Relaxed structures from a DFT study of an O vacancy near the interface of SiO2 on Si0.75Ge0.25(110) strained to Si

They can include metastable forms and reference structures, such as a clean host or a free molecule. Learned potentials proposed many of the starting structures, and made any amorphous part.

A periodic cell (Ge24H6O72Si128, charge -2), relaxed in r2SCAN:
230
Lattice="10.8886 0 0 0 11.5491 0 -0.1192 0.8476 31.2664" pbc="T T T"
Si 1.491 4.123 0.54
Si 1.479 0.332 0.617
Si 7.927 2.18 0.634
Si 7.971 6.096 0.592
Si 1.459 7.917 0.647
Si 2.861 6.055 0.68
Si 2.726 9.898 0.699
Si 2.879 2.224 0.771
Si 6.681 4.158 0.826
Si 6.703 8.046 0.825
Si 8.06 9.948 0.803
Si 6.625 0.235 0.856
Si 9.492 2.217 2.447
Si 0.009 4.139 2.444
Si 9.487 6.043 2.445
Si 0.001 0.317 2.501
Ge 0.012 7.967 2.561
Si 9.536 9.939 2.604
Si 4.026 6.064 2.713
Si 3.989 9.921 2.683
Si 5.341 0.268 2.782
Si 4.036 2.201 2.78
Ge 5.403 4.14 2.805
Ge 5.394 8.011 2.781
Si 1.234 0.29 4.536
Si 8.172 2.205 4.469
Si 1.276 4.185 4.49
Si 8.207 6.061 4.5
Si 6.787 0.307 4.615
Ge 2.609 2.221 4.646
Si 2.668 6.063 4.614
Si 1.29 7.95 4.61
Ge 2.642 9.914 4.631
Ge 8.187 9.914 4.601
Si 6.863 4.142 4.66
Si 6.82 7.955 4.669
Si 10.86 0.255 6.517
Ge 9.48 2.189 6.495
Ge -0.01 4.177 6.511
Si 4.089 6.055 6.508
Si 9.492 6.105 6.472
Si 5.464 0.264 6.569
Ge 4.085 2.225 6.595
Si 5.484 4.162 6.564
Si -0.017 7.988 6.552
Si 5.442 7.978 6.573
Si 4.086 9.905 6.567
Si 9.519 9.9 6.589
Ge 8.132 6.081 8.445
Ge 1.355 0.277 8.484
Si 6.8 0.276 8.501
Si 2.715 2.234 8.548
Si 8.139 2.204 8.49
Si 1.344 4.121 8.497
Si 6.785 4.118 8.503
Ge 2.734 6.066 8.495
Si 1.346 8.017 8.482
Si 6.752 8.032 8.537
Si 2.758 9.887 8.514
Si 8.164 9.912 8.513
Si 9.512 2.196 10.41
Si 0.008 4.096 10.434
Ge 9.565 6.08 10.435
Si 9.534 9.909 10.426
Si 4.026 2.213 10.482
Ge 5.433 4.136 10.477
Si 4.1 6.108 10.469
Si 0.043 8.031 10.453
Si 5.456 8.007 10.515
Si 4.053 9.874 10.482
Si -0.009 11.829 10.458
Ge 5.427 11.828 10.46
Si 8.166 2.202 12.346
Si 2.695 2.196 12.418
Si 1.34 4.123 12.381
Si 6.809 4.107 12.434
Ge 2.708 6.083 12.4
Ge 8.161 6.071 12.429
Si 1.323 8.027 12.428
Ge 8.185 9.898 12.413
Si 1.371 11.804 12.385
Si 6.801 11.846 12.421
Si 6.754 7.999 12.491
Si 2.74 9.894 12.45
Si 4.086 2.18 14.327
Ge 9.575 2.23 14.277
Si 0.053 4.182 14.344
Si 5.438 11.822 14.343
Si 5.452 4.086 14.352
Ge 4.134 6.086 14.38
Si 9.551 6.081 14.352
Si 0.007 7.991 14.38
Si 4.052 9.917 14.437
Si 9.503 9.863 14.412
Ge 0.049 11.769 14.387
Si 5.467 8.046 14.485
Si 1.521 4.137 16.198
Si 2.801 2.181 16.285
Ge 8.223 2.196 16.275
Si 6.767 4.097 16.288
Ge 8.095 6.069 16.257
Si 8.096 9.907 16.301
Si 6.775 11.826 16.266
Si 2.815 6.072 16.363
Ge 1.351 7.982 16.401
Si 2.766 9.925 16.448
Si 1.402 11.844 16.369
Si 6.712 8.028 16.55
Si 0.212 4.188 18.081
Si 9.54 5.927 18.098
Si 4.13 2.183 18.229
Si 9.702 2.311 18.159
Si 9.45 9.97 18.181
Si 5.478 11.802 18.213
Si 5.467 4.108 18.257
Si 4.119 6.035 18.338
Si 10.69 7.966 18.272
Si 0.004 11.807 18.266
Si 4.05 9.96 18.464
Si 5.421 7.97 18.681
H 3.223 2.168 19.419
O 8.668 2.717 19.386
O 8.639 5.477 19.427
O 1.036 4.33 19.528
O 6.5 11.789 19.517
O 6.417 4.075 19.623
O 8.579 10.11 19.59
O 3.136 5.948 19.659
O 0.864 11.587 19.663
O 3.17 10.321 19.835
Si 7.997 4.078 19.944
Si 7.44 10.866 20.438
Si 1.893 5.331 20.467
Si 0.284 7.931 20.541
Si 1.783 10.653 20.609
O 1.002 6.551 21.042
O 1.108 9.246 21.027
Si 6.011 8.183 21.109
H 9.861 7.99 21.216
O 6.596 9.705 21.201
O 8.276 4.01 21.514
O 8.082 11.867 21.538
O 2.438 4.497 21.731
O 4.574 8.204 21.914
O 1.934 11.457 21.997
O 6.935 7.219 22.12
O 3.089 2.092 22.628
O 4.922 3.986 22.587
Si 3.329 3.684 22.764
Si 8.708 4.578 22.934
O 9.126 6.148 22.91
Si 7.674 0.832 23.009
O 6.568 2.003 23.01
Si 2.062 0.979 23.187
Si 8.031 7.269 23.347
O 9.962 3.745 23.496
Si 4.42 8.321 23.522
O 8.369 8.858 23.541
Si 6.061 3.412 23.6
O 0.684 1.693 23.658
O 8.995 1.301 23.791
O 7.348 4.371 23.816
O 6.983 11.158 23.778
O 3.2 9.286 23.931
Si 10.189 2.301 24.198
O 4.083 6.857 24.16
O 5.8 8.887 24.167
O 2.912 4.052 24.295
Si 7.2 9.68 24.344
O 2.653 11.775 24.498
H 0.39 9.15 24.687
O 0.774 10.022 24.801
O 7.807 6.856 24.941
Si 2.371 10.242 24.945
O 5.33 3.276 25.051
Si 3.886 3.806 25.573
Si 3.59 6.707 25.704
O 10.109 2.537 25.805
O 1.986 6.974 25.806
O 7.576 9.856 25.91
O 10.263 7.157 26.067
Si 8.77 6.49 26.203
O 9.034 4.892 26.289
O 3.993 5.255 26.297
H 6.729 12.219 26.416
O 3.261 2.693 26.539
O 4.368 7.848 26.53
O 2.843 9.996 26.478
Si 9.431 3.463 26.948
Si 0.778 7.043 26.882
Si 6.781 10.853 26.933
O 5.296 10.283 27.117
Si 4.068 9.269 27.245
O 8.097 2.812 27.606
O 8.085 7.05 27.555
O 1.351 1.324 27.78
O 0.863 5.76 27.832
O 0.984 8.307 27.85
Si 2.628 2.29 27.958
O 10.435 3.626 28.21
O 7.478 10.839 28.389
O 9.849 12.026 28.53
O 2.144 3.645 28.706
O 9.678 9.424 28.703
Si 0.769 4.491 28.811
O 3.854 8.894 28.805
O 3.714 1.494 28.856
O 7.367 4.971 28.877
Si 7.405 6.571 28.942
O 5.895 2.867 29.048
Si 7.423 3.373 28.976
O 5.894 7.155 29.034
Si 0.357 9.184 29.039
Si 0.522 12.128 28.951
O 1.106 10.621 29.088
Si 8.918 10.806 29.076
Si 4.757 8.003 29.827
Si 4.784 2.087 29.919
O 8.297 7.011 30.233
O 8.277 2.929 30.288
O 0.544 4.919 30.349
O 0.649 1.333 30.377
O 0.503 8.514 30.495
O 3.768 7.006 30.633
O 8.821 10.917 30.673
O 5.52 0.935 30.774
O 5.522 9.017 30.82
H 3.534 10.761 30.809
O 3.977 3.081 30.902
H 5.591 5.041 30.97

A periodic cell (Ge24H6O72Si128, charge +2), relaxed in r2SCAN:
230
Lattice="10.8886 0 0 0 11.5491 0 -0.1192 0.8476 31.2664" pbc="T T T"
Si 1.5 4.114 0.514
Si 1.488 0.331 0.589
Si 7.936 2.169 0.609
Si 7.975 6.093 0.578
Si 1.466 7.91 0.63
Si 2.894 2.216 0.748
Si 2.871 6.044 0.655
Si 2.732 9.889 0.684
Si 6.625 0.232 0.843
Si 6.688 4.153 0.808
Si 6.705 8.048 0.813
Si 8.069 9.947 0.779
Si 9.497 2.216 2.437
Si 0.025 4.13 2.437
Si 9.492 6.04 2.438
Si 0.014 0.307 2.492
Ge 0.023 7.956 2.556
Si 9.539 9.937 2.598
Si 4.032 6.06 2.697
Si 3.986 9.917 2.68
Si 5.348 0.255 2.778
Si 4.038 2.2 2.772
Ge 5.419 4.126 2.791
Ge 5.408 7.996 2.785
Si 8.171 2.196 4.449
Si 1.242 0.283 4.531
Si 1.285 4.177 4.475
Si 8.211 6.047 4.477
Si 6.785 0.303 4.611
Ge 2.623 2.202 4.643
Si 2.681 6.05 4.596
Si 1.299 7.956 4.6
Ge 2.659 9.899 4.636
Ge 8.197 9.906 4.59
Si 6.858 4.143 4.654
Si 6.825 7.96 4.673
Si -0.022 0.239 6.509
Ge 9.471 2.183 6.471
Ge -0.005 4.148 6.493
Si 4.083 6.056 6.511
Si 9.499 6.102 6.46
Si 5.471 0.258 6.563
Ge 4.078 2.22 6.592
Si 5.481 4.145 6.557
Si -0.011 7.977 6.552
Si 5.449 7.97 6.588
Si 4.085 9.91 6.573
Si 9.514 9.899 6.579
Ge 8.144 6.058 8.431
Ge 1.347 0.28 8.483
Si 6.797 0.277 8.497
Si 2.717 2.219 8.543
Si 8.148 2.186 8.473
Si 1.339 4.123 8.491
Si 6.782 4.112 8.499
Ge 2.735 6.051 8.489
Si 1.34 8.008 8.493
Si 2.753 9.872 8.521
Si 8.164 9.895 8.511
Si 6.755 8.018 8.556
Si 9.502 2.197 10.407
Si 0.007 4.086 10.432
Ge 9.547 6.074 10.422
Si 9.518 9.908 10.439
Si 4.02 2.212 10.485
Ge 5.44 4.119 10.478
Si 4.088 6.097 10.459
Si 0.035 8.015 10.457
Si 5.453 7.984 10.531
Si 4.042 9.875 10.5
Si -0.015 11.814 10.464
Ge 5.428 11.812 10.464
Si 8.161 2.195 12.345
Si 2.697 2.185 12.423
Si 1.334 4.117 12.381
Si 6.795 4.107 12.444
Ge 2.708 6.064 12.394
Ge 8.155 6.055 12.417
Si 1.321 8.026 12.44
Ge 8.181 9.896 12.421
Si 1.355 11.81 12.393
Si 6.79 11.848 12.427
Si 6.754 8.004 12.515
Si 2.731 9.892 12.465
Si 4.068 2.181 14.335
Ge 9.548 2.236 14.279
Si 0.046 4.168 14.343
Si 5.431 11.82 14.346
Si 5.444 4.072 14.369
Ge 4.12 6.082 14.391
Si 9.539 6.077 14.352
Si 0.002 7.977 14.396
Si 4.049 9.916 14.448
Si 9.495 9.866 14.417
Ge 0.036 11.774 14.392
Si 5.464 8.029 14.517
Si 1.5 4.137 16.208
Ge 8.089 6.051 16.245
Si 2.792 2.177 16.294
Ge 8.215 2.19 16.282
Si 6.744 4.095 16.313
Si 8.09 9.9 16.305
Si 6.767 11.83 16.267
Si 2.8 6.066 16.36
Ge 1.33 7.98 16.415
Si 2.749 9.919 16.449
Si 1.384 11.85 16.372
Si 6.709 8.016 16.57
Si 0.203 4.187 18.11
Si 9.526 5.928 18.101
Si 4.113 2.181 18.247
Si 9.684 2.314 18.182
Si 9.439 9.972 18.197
Si 5.473 11.807 18.227
Si 5.443 4.11 18.297
Si 4.098 6.047 18.346
Si 10.673 7.964 18.284
Si -0.008 11.808 18.288
Si 4.049 9.96 18.47
Si 5.406 7.969 18.702
H 3.18 2.147 19.413
O 8.614 2.73 19.357
O 8.583 5.488 19.387
O 1.039 4.328 19.531
O 6.517 11.803 19.494
O 3.075 5.997 19.622
O 8.552 10.1 19.579
O 6.387 4.085 19.65
O 0.872 11.587 19.654
O 3.153 10.312 19.81
Si 7.972 4.091 19.963
Si 1.884 5.337 20.487
Si 7.436 10.88 20.451
Si 0.272 7.934 20.573
Si 1.785 10.658 20.624
O 0.966 6.541 21.048
O 1.106 9.247 21.016
Si 6.016 8.193 21.148
H 9.829 8.009 21.198
O 6.569 9.724 21.181
O 8.321 4.032 21.505
O 8.091 11.878 21.528
O 2.475 4.513 21.719
O 4.569 8.195 21.911
O 1.953 11.468 21.989
O 6.959 7.232 22.109
O 3.104 2.102 22.604
O 4.942 3.996 22.584
Si 3.352 3.689 22.769
Si 8.732 4.593 22.945
O 9.142 6.166 22.905
Si 7.692 0.844 23.013
O 6.595 2.021 22.994
Si 2.085 0.992 23.189
Si 8.048 7.281 23.358
O 9.983 3.756 23.498
Si 4.416 8.325 23.53
O 8.372 8.872 23.54
O 0.706 1.706 23.647
Si 6.079 3.421 23.602
O 9.021 1.305 23.778
O 7.364 4.388 23.805
O 6.995 11.168 23.769
O 3.196 9.29 23.925
O 5.805 8.897 24.147
Si 10.212 2.306 24.192
O 4.093 6.861 24.166
O 2.929 4.049 24.296
Si 7.202 9.694 24.346
O 2.677 11.781 24.491
H 0.366 9.191 24.744
O 0.774 10.058 24.788
O 7.823 6.865 24.946
Si 2.371 10.252 24.941
O 5.349 3.277 25.05
Si 3.907 3.811 25.575
Si 3.61 6.709 25.712
O 10.129 2.535 25.8
O 2.006 6.974 25.822
O 7.563 9.865 25.915
O 10.28 7.162 26.078
Si 8.79 6.492 26.201
O 9.048 4.894 26.288
O 4.015 5.257 26.303
H 6.729 12.237 26.429
O 4.388 7.853 26.538
O 2.837 9.992 26.476
O 3.279 2.703 26.552
Si 9.447 3.463 26.933
Si 0.795 7.042 26.888
Si 6.772 10.867 26.936
O 5.287 10.303 27.138
Si 4.069 9.277 27.238
O 8.11 2.818 27.6
O 8.105 7.044 27.562
O 1.364 1.318 27.787
O 0.878 5.764 27.854
O 0.995 8.304 27.869
Si 2.637 2.292 27.957
O 10.441 3.618 28.21
O 7.471 10.843 28.399
O 9.853 12.026 28.525
O 2.147 3.631 28.738
O 9.675 9.419 28.718
Si 0.773 4.483 28.803
O 3.855 8.896 28.809
O 3.715 1.493 28.873
O 7.382 4.971 28.927
Si 7.426 6.572 28.939
Si 0.524 12.124 28.941
Si 7.447 3.371 28.965
Si 0.355 9.181 29.039
O 5.924 2.855 29.07
O 5.92 7.163 29.059
O 1.103 10.618 29.126
Si 8.918 10.809 29.06
Si 4.761 8.005 29.812
Si 4.799 2.078 29.91
O 8.316 7.018 30.245
O 8.302 2.921 30.289
O 0.635 1.327 30.383
O 0.534 4.901 30.357
O 0.489 8.51 30.511
O 3.782 6.997 30.632
O 8.833 10.932 30.672
O 5.514 0.918 30.786
O 5.498 9.01 30.85
H 3.572 10.761 30.824
O 4.017 3.075 30.926
H 5.575 5.034 30.976

A periodic cell (Ge24H6O72Si128, charge -1, net moment 1 μB), relaxed in r2SCAN:
230
Lattice="10.8886 0 0 0 11.5491 0 -0.1192 0.8476 31.2664" pbc="T T T"
Si 1.496 4.117 0.538
Si 1.481 0.329 0.616
Si 7.926 2.175 0.632
Si 7.968 6.092 0.594
Si 1.46 7.911 0.65
Si 2.862 6.051 0.675
Si 2.724 9.894 0.704
Si 2.882 2.218 0.77
Si 6.681 4.152 0.826
Si 6.703 8.043 0.827
Si 8.06 9.944 0.801
Si 6.625 0.23 0.856
Si 9.487 6.038 2.448
Si 0.001 0.312 2.506
Si 9.492 2.213 2.451
Si 0.013 4.134 2.451
Ge 0.012 7.962 2.567
Si 9.534 9.934 2.61
Si 4.026 6.058 2.712
Si 3.988 9.915 2.691
Si 5.342 0.262 2.785
Si 4.036 2.195 2.784
Ge 5.404 4.134 2.806
Ge 5.395 8.003 2.787
Si 1.238 0.281 4.542
Si 8.166 2.203 4.47
Si 1.28 4.175 4.493
Si 8.202 6.056 4.495
Si 6.785 0.302 4.619
Si 2.669 6.057 4.612
Si 1.294 7.949 4.611
Ge 2.646 9.908 4.638
Ge 8.185 9.912 4.603
Ge 2.612 2.212 4.651
Si 6.859 4.139 4.661
Si 6.821 7.953 4.674
Si 10.859 0.253 6.518
Ge 9.476 2.183 6.49
Ge -0.012 4.168 6.509
Si 4.087 6.053 6.511
Si 9.496 6.1 6.47
Si 5.464 0.265 6.57
Ge 4.083 2.221 6.598
Si 5.48 4.157 6.565
Si -0.019 7.986 6.556
Si 5.441 7.978 6.582
Si 4.088 9.906 6.573
Si 9.518 9.898 6.588
Ge 8.132 6.077 8.441
Ge 1.355 0.277 8.484
Si 6.8 0.275 8.5
Si 2.714 2.233 8.546
Si 8.138 2.201 8.484
Si 1.345 4.121 8.495
Si 6.784 4.114 8.503
Ge 2.733 6.064 8.494
Si 1.347 8.011 8.486
Si 6.754 8.025 8.546
Si 2.755 9.885 8.518
Si 8.16 9.909 8.513
Si 9.511 2.198 10.406
Si 0.006 4.099 10.431
Ge 9.562 6.079 10.423
Si 9.532 9.909 10.426
Si 4.027 2.213 10.481
Ge 5.433 4.136 10.477
Si 4.099 6.104 10.463
Si 0.038 8.031 10.451
Si 5.453 8.003 10.522
Si 4.054 9.873 10.486
Si -0.013 11.829 10.457
Ge 5.425 11.827 10.46
Si 8.163 2.205 12.341
Si 2.696 2.199 12.416
Si 1.34 4.122 12.377
Si 6.806 4.108 12.433
Ge 2.707 6.082 12.394
Ge 8.159 6.069 12.418
Si 1.325 8.029 12.426
Si 2.737 9.9 12.449
Ge 8.184 9.903 12.409
Si 1.369 11.809 12.382
Si 6.801 11.848 12.418
Si 6.758 8.001 12.497
Si 4.083 2.185 14.323
Ge 9.569 2.235 14.27
Si 0.05 4.182 14.339
Si 9.551 6.081 14.343
Si 5.437 11.83 14.336
Si 5.451 4.087 14.354
Ge 4.133 6.086 14.378
Si 0.004 7.992 14.38
Si 4.056 9.923 14.435
Si 9.505 9.868 14.405
Ge 0.044 11.78 14.379
Si 5.464 8.046 14.495
Si 1.516 4.14 16.197
Ge 8.097 6.067 16.244
Si 2.8 2.184 16.279
Ge 8.223 2.199 16.269
Si 6.762 4.099 16.292
Si 8.096 9.912 16.294
Si 6.775 11.832 16.259
Si 2.811 6.075 16.354
Ge 1.346 7.983 16.396
Si 2.759 9.928 16.439
Si 1.395 11.851 16.361
Si 6.717 8.027 16.548
Si 0.21 4.191 18.085
Si 9.537 5.929 18.091
Si 4.126 2.187 18.227
Si 9.697 2.316 18.161
Si 9.448 9.975 18.178
Si 5.477 11.809 18.211
Si 5.461 4.113 18.264
Si 4.113 6.04 18.333
Si 10.684 7.97 18.266
Si 0 11.813 18.267
Si 4.051 9.966 18.456
Si 5.412 7.974 18.678
H 3.208 2.167 19.408
O 8.649 2.724 19.371
O 8.619 5.485 19.406
O 1.038 4.33 19.525
O 6.504 11.798 19.507
O 6.406 4.082 19.629
O 3.116 5.967 19.641
O 8.568 10.11 19.578
O 0.867 11.593 19.654
O 3.163 10.32 19.818
Si 7.989 4.086 19.943
Si 7.438 10.873 20.436
Si 1.891 5.336 20.468
Si 0.281 7.935 20.54
Si 1.783 10.657 20.606
O 0.991 6.551 21.037
O 1.106 9.249 21.015
Si 6.016 8.186 21.115
H 9.851 7.997 21.198
O 6.589 9.713 21.19
O 8.291 4.021 21.505
O 8.084 11.87 21.533
O 2.449 4.507 21.725
O 4.577 8.199 21.911
O 1.939 11.461 21.989
O 6.947 7.225 22.113
O 3.087 2.097 22.618
O 4.925 3.988 22.585
Si 3.332 3.687 22.763
Si 8.714 4.582 22.934
O 9.132 6.153 22.909
Si 7.677 0.834 23.008
O 6.574 2.007 23.003
Si 2.065 0.981 23.184
Si 8.039 7.273 23.35
O 9.964 3.745 23.495
Si 4.422 8.321 23.522
O 8.373 8.863 23.541
Si 6.064 3.413 23.599
O 0.686 1.692 23.654
O 8.998 1.3 23.789
O 7.349 4.376 23.808
O 6.984 11.158 23.772
O 3.205 9.289 23.926
Si 10.192 2.3 24.196
O 4.084 6.859 24.162
O 5.805 8.885 24.161
O 2.914 4.05 24.294
Si 7.202 9.684 24.345
O 2.658 11.775 24.492
H 0.387 9.155 24.715
O 0.777 10.027 24.791
O 7.816 6.859 24.943
Si 2.373 10.243 24.941
O 5.332 3.274 25.049
Si 3.889 3.806 25.573
Si 3.596 6.708 25.707
O 10.113 2.535 25.804
O 1.992 6.975 25.816
O 7.575 9.86 25.911
O 10.269 7.159 26.077
Si 8.776 6.49 26.207
O 9.039 4.892 26.29
O 3.999 5.254 26.297
H 6.733 12.225 26.424
O 3.263 2.696 26.544
O 4.377 7.847 26.533
O 2.843 9.991 26.475
Si 9.435 3.462 26.946
Si 0.784 7.042 26.891
Si 6.781 10.856 26.936
O 5.295 10.289 27.118
Si 4.071 9.27 27.243
O 8.102 2.813 27.609
O 8.091 7.046 27.561
O 1.354 1.322 27.789
O 0.869 5.76 27.844
O 0.99 8.304 27.864
Si 2.63 2.29 27.961
O 10.438 3.623 28.211
O 7.476 10.836 28.394
O 9.849 12.025 28.535
O 2.146 3.64 28.72
O 9.678 9.421 28.708
Si 0.77 4.487 28.815
O 3.859 8.895 28.806
O 3.716 1.494 28.862
O 7.369 4.969 28.892
Si 7.412 6.569 28.947
Si 7.431 3.37 28.978
O 5.904 7.159 29.047
Si 0.356 9.182 29.047
Si 0.521 12.126 28.955
O 5.905 2.86 29.06
O 1.105 10.619 29.103
Si 8.918 10.804 29.076
Si 4.758 8.004 29.828
Si 4.788 2.081 29.921
O 8.305 7.005 30.242
O 8.286 2.927 30.293
O 0.642 1.329 30.386
O 0.539 4.91 30.358
O 0.492 8.516 30.508
O 3.77 7.003 30.634
O 8.825 10.913 30.677
O 5.518 0.926 30.781
O 5.512 9.015 30.836
H 3.543 10.757 30.823
O 3.987 3.074 30.914
H 5.585 5.036 30.976

A periodic cell (Ge24H6O72Si128), relaxed in r2SCAN:
230
Lattice="10.8886 0 0 0 11.5491 0 -0.1192 0.8476 31.2664" pbc="T T T"
Si 1.502 4.118 0.533
Si 1.487 0.332 0.612
Si 7.933 2.176 0.627
Si 7.973 6.096 0.592
Si 1.466 7.913 0.648
Si 2.867 6.053 0.67
Si 2.728 9.896 0.702
Si 2.889 2.22 0.766
Si 6.688 4.154 0.823
Si 6.708 8.046 0.826
Si 8.066 9.947 0.796
Si 6.632 0.232 0.853
Si 9.493 6.04 2.448
Si 0.007 0.316 2.506
Si 9.498 2.217 2.451
Si 0.021 4.138 2.452
Ge 0.018 7.963 2.568
Si 9.54 9.937 2.61
Si 4.032 6.059 2.708
Si 3.993 9.916 2.693
Si 5.348 0.264 2.783
Si 4.043 2.197 2.782
Ge 5.411 4.136 2.803
Ge 5.402 8.004 2.789
Si 1.244 0.281 4.545
Si 8.168 2.206 4.467
Si 1.288 4.173 4.492
Si 8.206 6.056 4.49
Si 6.788 0.302 4.619
Ge 2.619 2.213 4.648
Si 2.675 6.058 4.606
Si 1.303 7.954 4.611
Ge 2.652 9.911 4.639
Ge 8.19 9.915 4.6
Si 6.86 4.14 4.659
Si 6.828 7.957 4.675
Si 10.86 0.254 6.517
Ge 9.475 2.18 6.485
Ge -0.012 4.162 6.503
Si 4.088 6.053 6.514
Si 9.502 6.098 6.469
Si 5.465 0.268 6.567
Ge 4.081 2.218 6.598
Si 5.478 4.154 6.562
Si -0.017 7.989 6.557
Si 5.443 7.981 6.585
Si 4.089 9.908 6.572
Si 9.518 9.899 6.583
Ge 8.134 6.071 8.436
Ge 1.354 0.274 8.484
Si 6.8 0.275 8.498
Si 2.711 2.23 8.544
Si 8.138 2.198 8.478
Si 1.344 4.118 8.494
Si 6.784 4.11 8.504
Ge 2.731 6.06 8.492
Si 1.347 8.004 8.489
Si 2.751 9.881 8.518
Si 8.156 9.905 8.508
Si 6.757 8.014 8.551
Si 9.505 2.196 10.406
Si 0.002 4.098 10.43
Ge 9.552 6.072 10.417
Si 0.031 8.026 10.449
Si 9.524 9.905 10.429
Si 4.023 2.209 10.482
Ge 5.432 4.131 10.477
Si 4.092 6.094 10.456
Si 5.447 7.994 10.524
Si 4.05 9.869 10.494
Si -0.02 11.824 10.456
Ge 5.421 11.823 10.46
Si 8.157 2.202 12.341
Si 2.69 2.195 12.415
Si 1.336 4.115 12.377
Si 6.8 4.102 12.435
Ge 2.701 6.075 12.388
Ge 8.152 6.063 12.414
Si 1.323 8.025 12.428
Ge 8.179 9.902 12.409
Si 1.36 11.806 12.383
Si 6.796 11.842 12.417
Si 6.758 8 12.503
Si 2.728 9.901 12.45
Si 4.073 2.179 14.321
Ge 9.556 2.231 14.27
Si 0.044 4.175 14.336
Si 9.545 6.074 14.343
Si 5.43 11.828 14.332
Si 5.442 4.08 14.357
Ge 4.124 6.08 14.379
Si -0.002 7.985 14.385
Si 4.051 9.917 14.434
Si 9.5 9.863 14.402
Ge 0.034 11.78 14.377
Si 5.457 8.038 14.501
Si 1.505 4.135 16.199
Ge 8.091 6.056 16.239
Si 2.792 2.18 16.278
Ge 8.215 2.195 16.27
Si 6.75 4.093 16.299
Si 8.089 9.907 16.291
Si 6.77 11.83 16.254
Si 2.801 6.07 16.351
Ge 1.336 7.977 16.399
Si 2.747 9.923 16.437
Si 1.386 11.849 16.36
Si 6.713 8.016 16.548
Si 0.203 4.187 18.093
Si 9.528 5.924 18.09
Si 4.117 2.183 18.229
Si 9.687 2.312 18.167
Si 9.439 9.973 18.18
Si 5.474 11.81 18.211
Si 5.449 4.111 18.275
Si 4.103 6.04 18.332
Si 10.672 7.967 18.269
Si -0.008 11.81 18.271
Si 4.05 9.966 18.455
Si 5.401 7.972 18.682
H 3.193 2.159 19.403
O 8.631 2.725 19.364
O 8.596 5.486 19.392
O 1.036 4.322 19.526
O 6.505 11.801 19.498
O 6.393 4.079 19.637
O 3.092 5.979 19.625
O 8.556 10.105 19.573
O 0.864 11.586 19.65
O 3.162 10.327 19.808
Si 7.977 4.087 19.948
Si 7.433 10.876 20.437
Si 1.884 5.333 20.471
Si 0.278 7.934 20.547
Si 1.785 10.658 20.607
O 0.974 6.543 21.035
O 1.118 9.243 21.006
Si 6.015 8.188 21.125
H 9.848 8.012 21.203
O 6.578 9.717 21.183
O 8.302 4.026 21.502
O 8.083 11.873 21.527
O 2.458 4.511 21.72
O 4.574 8.197 21.91
O 1.941 11.463 21.985
O 6.951 7.229 22.111
O 3.088 2.099 22.609
O 4.928 3.99 22.582
Si 3.337 3.687 22.764
Si 8.719 4.586 22.936
O 9.135 6.158 22.905
Si 7.68 0.837 23.006
O 6.58 2.012 22.995
Si 2.068 0.985 23.183
Si 8.042 7.276 23.352
O 9.969 3.749 23.495
Si 4.42 8.322 23.525
O 8.372 8.867 23.539
O 0.69 1.696 23.648
Si 6.067 3.416 23.597
O 9.004 1.303 23.782
O 7.352 4.381 23.803
O 6.986 11.162 23.768
O 3.204 9.292 23.925
Si 10.197 2.302 24.194
O 4.085 6.861 24.164
O 5.806 8.888 24.155
O 2.918 4.049 24.294
Si 7.202 9.688 24.344
O 2.663 11.778 24.488
H 0.381 9.164 24.746
O 0.777 10.037 24.792
O 7.823 6.862 24.944
Si 2.374 10.247 24.942
O 5.336 3.274 25.047
Si 3.895 3.807 25.572
Si 3.603 6.709 25.711
O 10.117 2.535 25.801
O 1.999 6.977 25.824
O 7.572 9.864 25.91
O 10.276 7.162 26.081
Si 8.784 6.492 26.207
O 9.045 4.894 26.29
O 4.006 5.255 26.297
H 6.735 12.231 26.425
O 3.268 2.7 26.548
O 4.384 7.85 26.536
O 2.845 9.991 26.475
Si 9.441 3.463 26.943
Si 0.79 7.044 26.897
Si 6.781 10.862 26.936
O 5.295 10.296 27.123
Si 4.074 9.273 27.243
O 8.107 2.817 27.608
O 8.098 7.047 27.563
O 1.36 1.323 27.793
O 0.874 5.763 27.853
O 0.995 8.306 27.872
Si 2.635 2.293 27.963
O 10.443 3.622 28.211
O 7.478 10.84 28.396
O 9.853 12.028 28.535
O 2.149 3.64 28.729
O 9.68 9.422 28.711
Si 0.773 4.486 28.815
O 3.863 8.898 28.809
O 3.72 1.497 28.867
O 7.377 4.972 28.905
Si 7.421 6.572 28.948
Si 7.44 3.373 28.977
Si 0.357 9.185 29.049
Si 0.525 12.128 28.956
O 5.915 2.861 29.067
O 5.915 7.166 29.056
O 1.107 10.622 29.114
Si 8.921 10.807 29.073
Si 4.764 8.008 29.827
Si 4.796 2.083 29.921
O 8.315 7.008 30.246
O 8.296 2.927 30.295
O 0.641 1.33 30.39
O 0.539 4.906 30.362
O 0.489 8.521 30.516
O 3.778 7.004 30.636
O 8.832 10.918 30.677
O 5.521 0.926 30.786
O 5.509 9.018 30.846
H 3.557 10.759 30.832
O 4.001 3.076 30.921
H 5.585 5.041 30.98
